First-principles data

Fr2KInAs2 in Ibam, #72 / r2SCAN+rVV10 / energy above hull: 0.0 meV/atom / density: 5.64 g/cm³ / formation energy with spin-orbit coupling: -0.628 eV/atom
Ca2IrAgC in P4/mmm, #123 / DFT-r2SCAN / absorption of a small sphere in water (400 to 700 nm): 25 μm²/μm³ / absorption of a small sphere in water (700 to 1350 nm): 7.1 μm²/μm³